Simulation summary

## tetragonal CuGaSiTe4 (space group I-4)
GGA-PBEsol results
Debye temperature derived from elastic moduli: 210.4 K

## monoclinic Ag2CdSiS3Te (space group Cm), +2.4% equibiaxial strain in (001)
vdW-DF-cx results
conduction-band effective mass: 0.14 mₑ

## Ag4Zn2Si2SeSTe6 (space group P1)
MACE-MPA-0 (machine-learned potential) results
remark: without LO-TO splitting
highest optical phonon frequency at Γ: 442 1/cm

## monoclinic La2ScAlO6 (space group C2/m)
r²SCAN results
conduction-band effective mass: 0.92 mₑ

## BiSb3SeTe5, 2D sheet, +2% in-plane uniaxial strain perpendicular to the shortest lattice vector
GGA-PBEsol results
conduction-band effective mass: 0.10 mₑ

## trigonal NiAgB2Cl8 (space group P-3m1)
vdW-DF-C09 results
remark: doubtful: it includes the strain energy of another functional's geometry
heat of formation: -0.73 eV/atom

## Mg5SnS4Te2 (space group P3m1)
HSE results
heat of formation: -1.07 eV/atom

## tetragonal C8H32N4O16P4 (space group I-4), at p = 2 GPa
HSE06+D3(BJ) results
conduction-band effective mass: 1.07 mₑ

## tetragonal K2VI5Br (space group I4mm)
LDA results
magnetic moment per atom: 0.11 μ_B/atom

## rhombohedral InB2Al4N7 (space group R3m)
GGA-PBEsol results
harmonic average of the effective mass of holes over crystal directions: 0.718 mₑ

## orthorhombic lead orthogermanate (Pb2GeO4) (space group Pnma)
SevenNet-0 (machine-learned potential) results
lowest Γ-point phonon frequency excluding acoustic modes (imaginary reported as negative): -71.95 1/cm

## monoclinic Ge2H4O2SSe (space group Pc), at p = 2 GPa
PET-OMAD-S+D3(BJ) (machine-learned potential) results
average volume per atom: 12.3 Å³/atom

## tetragonal VNbTaO6 (space group P4_2nm), collinear AFM, moments changing sign from one (001) plane to the next
AM05 results
magnetic moment per atom: 0.00 μ_B/atom

## trigonal MnCo3Al2 (space group P-3m1), uniaxial strain ε = +3% along [0001]
GGA-PBEsol results
magnetic moment per atom: 0.69 μ_B/atom

## Sb4S3Se3, sheet
HSE06@PBE results
remark: doubtful
ionization energy: 5.85 eV

## monoclinic SnPt2Se6 (space group C2/m), uniaxial strain ε = +0.5% along [010]
HSE06+D3(BJ) results
calculated minimum vertical band gap: 1.535 eV